First-principles data

tetragonal SnCuCsN$_2$ (P$\bar{4}$m2) by PBE (remark: doubtful) -> density of electronic states g(E) within roughly 0.2 eV on either side of the Fermi level 0.252 states/eV per atom
Cs2CdSe2O6 (R-3m), +1.5% biaxial strain in the (10-10) plane by LDA (remark: doubtful) -> directional harmonic mean hole mass ⟨1/m$_h$*⟩⁻¹ 1.972 m₀